First-principles data

According to GGA-PBEsol, Au<sub>5</sub>Ti (P-62m, no. 189) (in the ScAu<sub>5</sub> lattice) has an intrinsic resistivity at 300 K of 31.0 uOhm cm.